Calculated properties

| Compound | Case | Method | Remark | Result |
|---|---|---|---|---|
| oxygen interstitial near the heterointerface of an amorphous HfO2 film on amorphous Al2O3 | 1.7 Å deep in the a-Al2O3 layer measured from interface 1, with bonds to 2 Al and 1 Hf when charged +2, and to 3 Al when charged -2 | hybrid DFT (HSE06) | one site in one model; a metastable level; includes a wider rearrangement of the stack; its depth differs with its charge; this method missed its lab check; includes rebonding | optical (vertical) transition level ε_opt(-1→-2) with respect to the valence band maximum of amorphous HfO2 4.49 eV; reorganisation energy released in charge state -2 after vertical charge transition from -1 2.82 eV; optical (vertical) transition level ε_opt(-2→-1) with respect to the valence band maximum of amorphous HfO2 0.18 eV; reorganisation energy released in charge state -1 after vertical charge transition from -2 1.48 eV; ΔQ (-1/-2) 23.5 amu^½ Å |
| N on O's site near the interface of amorphous HfO2 on amorphous SiO2 | 0.7 Å into the amorphous HfO2 from interface 1, at a site bonded to 1 Hf + 1 Si | hybrid DFT (HSE06) | one site in one model; one charge is only metastable; the glass itself may hold the carrier; not converged with the cell's size; this method missed its lab check; includes rebonding | optical (vertical) transition level ε_opt(+3→+2) with respect to the valence band maximum of amorphous HfO2 1.15 eV; reorganisation energy released in charge state +2 after vertical charge transition from +3 1.57 eV; ΔQ (+3/+2) 18.4 amu^½ Å |